Crystal  Theory  Energy relative to the starting structure [eV]
Si: silicon with 5 H added, structure dc1624  Ours   (PBEsol)  -1.04